{"compound": "SrRhC₂", "space_group": "Amm2", "method": "DFT (r2SCAN)", "4d-projected local density of states at the Fermi level per eV per strontium atom": 0.090, "4d-projected local density of states at the Fermi level per eV per rhodium atom": 0.43, "2p-projected local density of states at the Fermi level per eV per carbon atom": 0.12}
{"compound": "Au₈Zn₂Ge", "space_group": "Cm", "method": "DFT (r2SCAN)", "5d-projected local density of states at the Fermi level per eV per gold atom": 0.072, "3d-projected local density of states at the Fermi level per eV per zinc atom": 0.005, "4s-projected local density of states at the Fermi level per eV per germanium atom": 0.089, "4p-projected local density of states at the Fermi level per eV per germanium atom": 0.47}
{"compound": "V₂Pd₈Ga", "space_group": "C2/m", "method": "DFT (r2SCAN)", "3d-projected local density of states at the Fermi level per eV per vanadium atom": 1.74, "4d-projected local density of states at the Fermi level per eV per palladium atom": 0.40, "4s-projected local density of states at the Fermi level per eV per gallium atom": 0.10, "4p-projected local density of states at the Fermi level per eV per gallium atom": 0.32}
{"compound": "ScRh₂P₂", "space_group": "I4/mmm", "method": "DFT (r2SCAN)", "3d-projected local density of states at the Fermi level per eV per scandium atom": 0.42, "4d-projected local density of states at the Fermi level per eV per rhodium atom": 0.58, "3p-projected local density of states at the Fermi level per eV per phosphorus atom": 0.17}
{"compound": "Li2MgTl", "space_group": "Fm-3m", "method": "DFT (r2SCAN)", "6s-projected local density of states at the Fermi level per eV per thallium atom": 0.037, "6p-projected local density of states at the Fermi level per eV per thallium atom": 0.81}
{"compound": "MgTiNb", "space_group": "P4/nmm", "method": "DFT (r2SCAN)", "3d-projected local density of states at the Fermi level per eV per titanium atom": 1.11, "4d-projected local density of states at the Fermi level per eV per niobium atom": 0.74}
{"compound": "MoPd₆Pt", "space_group": "Amm2", "method": "DFT (r2SCAN)", "4d-projected local density of states at the Fermi level per eV per molybdenum atom": 2.09, "4d-projected local density of states at the Fermi level per eV per palladium atom": 0.53, "5d-projected local density of states at the Fermi level per eV per platinum atom": 0.55}
{"compound": "BaCa₄Rh₂", "space_group": "Ima2", "method": "DFT (r2SCAN)", "5d-projected local density of states at the Fermi level per eV per barium atom": 0.81, "3d-projected local density of states at the Fermi level per eV per calcium atom": 0.36, "4d-projected local density of states at the Fermi level per eV per rhodium atom": 0.21}
{"compound": "La₅Pd₂Ge₂", "space_group": "Cmce", "method": "DFT (r2SCAN)", "5d-projected local density of states at the Fermi level per eV per lanthanum atom": 1.02, "4f-projected local density of states at the Fermi level per eV per lanthanum atom": 0.10, "4d-projected local density of states at the Fermi level per eV per palladium atom": 0.13, "4s-projected local density of states at the Fermi level per eV per germanium atom": 0.038, "4p-projected local density of states at the Fermi level per eV per germanium atom": 0.34}
{"compound": "Nb₄VW₅", "space_group": "P4/mmm", "method": "DFT (r2SCAN)", "4d-projected local density of states at the Fermi level per eV per niobium atom": 0.44, "3d-projected local density of states at the Fermi level per eV per vanadium atom": 0.85, "5d-projected local density of states at the Fermi level per eV per tungsten atom": 0.57}
{"compound": "Sc5Co4Pt", "space_group": "P4/mmm", "method": "DFT (r2SCAN)", "3d-projected local density of states at the Fermi level per eV per scandium atom": 0.30, "3d-projected local density of states at the Fermi level per eV per cobalt atom": 0.14, "5d-projected local density of states at the Fermi level per eV per platinum atom": 0.14}
{"compound": "Ca₂Sc₃Ge₄", "space_group": "Pnma", "method": "DFT (r2SCAN)", "3d-projected local density of states at the Fermi level per eV per calcium atom": 0.27, "3d-projected local density of states at the Fermi level per eV per scandium atom": 0.79, "4s-projected local density of states at the Fermi level per eV per germanium atom": 0.020, "4p-projected local density of states at the Fermi level per eV per germanium atom": 0.24}
{"compound": "La₄YSb₅", "space_group": "I4/m", "method": "r2SCAN+rVV10", "5d-projected local density of states at the Fermi level per eV per lanthanum atom": 0.083, "4f-projected local density of states at the Fermi level per eV per lanthanum atom": 0.021, "4d-projected local density of states at the Fermi level per eV per yttrium atom": 0.065, "5s-projected local density of states at the Fermi level per eV per antimony atom": 0.00, "5p-projected local density of states at the Fermi level per eV per antimony atom": 0.070}
{"compound": "YFe₂Ga₂B", "space_group": "P4/mmm", "method": "DFT (r2SCAN)", "4d-projected local density of states at the Fermi level per eV per yttrium atom": 0.73, "3d-projected local density of states at the Fermi level per eV per iron atom": 0.54, "4s-projected local density of states at the Fermi level per eV per gallium atom": 0.013, "4p-projected local density of states at the Fermi level per eV per gallium atom": 0.16, "2p-projected local density of states at the Fermi level per eV per boron atom": 0.090}
{"compound": "Ca2Cu3Si", "space_group": "R-3m", "method": "DFT (r2SCAN)", "3d-projected local density of states at the Fermi level per eV per calcium atom": 0.42, "3d-projected local density of states at the Fermi level per eV per copper atom": 0.086, "3p-projected local density of states at the Fermi level per eV per silicon atom": 0.42}
{"compound": "SrScIn2", "space_group": "Pmma", "method": "DFT (r2SCAN)", "4d-projected local density of states at the Fermi level per eV per strontium atom": 0.40, "3d-projected local density of states at the Fermi level per eV per scandium atom": 1.00, "5s-projected local density of states at the Fermi level per eV per indium atom": 0.034, "5p-projected local density of states at the Fermi level per eV per indium atom": 0.33}
{"compound": "Sc₃Cu₄Si₂", "space_group": "P-62m", "method": "DFT (r2SCAN)", "3d-projected local density of states at the Fermi level per eV per scandium atom": 0.74, "3d-projected local density of states at the Fermi level per eV per copper atom": 0.14, "3p-projected local density of states at the Fermi level per eV per silicon atom": 0.28}
{"compound": "V₂Rh₆Pt", "space_group": "C2/m", "method": "DFT (r2SCAN)", "3d-projected local density of states at the Fermi level per eV per vanadium atom": 1.22, "4d-projected local density of states at the Fermi level per eV per rhodium atom": 0.94, "5d-projected local density of states at the Fermi level per eV per platinum atom": 0.90}
{"compound": "Ag₇In₄Ga", "space_group": "C2/m", "method": "DFT (r2SCAN)", "4d-projected local density of states at the Fermi level per eV per silver atom": 0.040, "5s-projected local density of states at the Fermi level per eV per indium atom": 0.099, "5p-projected local density of states at the Fermi level per eV per indium atom": 0.32, "4s-projected local density of states at the Fermi level per eV per gallium atom": 0.10, "4p-projected local density of states at the Fermi level per eV per gallium atom": 0.32}
{"compound": "Mg₅MoRh₆", "space_group": "Immm", "method": "DFT (r2SCAN)", "4d-projected local density of states at the Fermi level per eV per molybdenum atom": 0.59, "4d-projected local density of states at the Fermi level per eV per rhodium atom": 0.43}
{"compound": "SrRh₆Ge₄", "space_group": "P-6m2", "method": "DFT (r2SCAN)", "4d-projected local density of states at the Fermi level per eV per strontium atom": 0.19, "4d-projected local density of states at the Fermi level per eV per rhodium atom": 0.50, "4s-projected local density of states at the Fermi level per eV per germanium atom": 0.049, "4p-projected local density of states at the Fermi level per eV per germanium atom": 0.14}
{"compound": "CaLa₂Rh₄Ga₃", "space_group": "P-4m2", "method": "DFT (r2SCAN)", "3d-projected local density of states at the Fermi level per eV per calcium atom": 0.23, "5d-projected local density of states at the Fermi level per eV per lanthanum atom": 0.55, "4f-projected local density of states at the Fermi level per eV per lanthanum atom": 0.063, "4d-projected local density of states at the Fermi level per eV per rhodium atom": 0.31, "4s-projected local density of states at the Fermi level per eV per gallium atom": 0.053, "4p-projected local density of states at the Fermi level per eV per gallium atom": 0.43}
{"compound": "Zr₃MnFe₈", "space_group": "R3m", "method": "DFT (r2SCAN)", "4d-projected local density of states at the Fermi level per eV per zirconium atom": 0.33, "3d-projected local density of states at the Fermi level per eV per manganese atom": 0.15, "3d-projected local density of states at the Fermi level per eV per iron atom": 0.33}
{"compound": "La₂YCoSn", "space_group": "P4/mmm", "method": "DFT (r2SCAN)", "5d-projected local density of states at the Fermi level per eV per lanthanum atom": 0.62, "4f-projected local density of states at the Fermi level per eV per lanthanum atom": 0.10, "4d-projected local density of states at the Fermi level per eV per yttrium atom": 0.39, "3d-projected local density of states at the Fermi level per eV per cobalt atom": 0.21, "5s-projected local density of states at the Fermi level per eV per tin atom": 0.006, "5p-projected local density of states at the Fermi level per eV per tin atom": 0.15}